cubic In2O3, In monovacancy next to a N dopant on an O site, charge 0, spin 1, on the In site with 6 O at a mean 2.19 Å, about C1 symmetry, nucleus: In with 5 O at 2.10 to 2.20 Å and 1 N at 2.54 Å, 2.54 Å from the atom with the most spin
functional: DD-PBE0 on HSE06 geometries
remark: the isotropic part lacks core polarization
isotropic ¹¹⁵In hyperfine coupling a: 40.0 MHz
axial ¹¹⁵In hyperfine coupling b (A∥ = a + 2b): 9.01 MHz

zinc-blende InP [F-43m], P on In's site next to P on In's site, charge -1, spin 1/2, about C1 symmetry, nucleus: In with 4 P at 2.55 to 2.57 Å, 3.74 Å from the atom with the most spin
functional: DD-PBE0 on HSE06 geometries
remark: this charge is never the stable one; the isotropic part lacks core polarization
isotropic ¹¹⁵In hyperfine coupling a: 235 MHz
axial ¹¹⁵In hyperfine coupling b (A∥ = a + 2b): 6.36 MHz